| formula | space group | system | theory | result |
|---|---|---|---|---|
| ZnCd3S3Se | P3m1 | at 1 GPa | r2SCAN | min. optical phonon freq. at Γ (imag. as negative) 31.25 cm^-1 |
| tetragonal Ag3CoAl4 | P4/mmm | - | r2SCAN | min. optical phonon freq. at Γ (imag. as negative) 51.65 cm^-1 |
| tetragonal Tl2AlGaS4 | I-42m | - | vdW-DF | min. optical phonon freq. at Γ (imag. as negative) -59.60 cm^-1 |
| trigonal CaCu2S2 | P-3m1 | - | r2SCAN | min. optical phonon freq. at Γ (imag. as negative) 73.85 cm^-1; direction-averaged lattice contribution to the thermal conductivity at 300 K 1.728 W/mK; phonon thermal conductivity perpendicular to the c-axis at 300 K 1.764 W/mK; κ_L along the c axis at 300 K 1.655 W/mK; isotropic average of the lattice thermal conductivity tensor at 300 K in the absence of isotopic disorder 1.732 W/mK |